Calculated properties

non-crystalline SiN1.333, interstitial Ag | hybrid DFT (HSE06) (remark: this method failed its lab check in oxides; a learned potential made the glass; often metastable; the carrier often lies away from the defect) | std. dev. of the +3/+2 charge transition level (above VBM, over sites) 0.69 eV
non-crystalline InGaZnO4, Mo-for-In substitution, site-averaged, EF at the VBM, referenced to bcc Mo and tetragonal In | DFT (r2SCAN) (remark: the same calculation in HSE06 failed its lab check; a learned potential made the glass) | ΔEf (charge state +3) -4.47 eV | ΔEf (charge state +2) -3.27 eV | ΔEf (charge state +1) -1.48 eV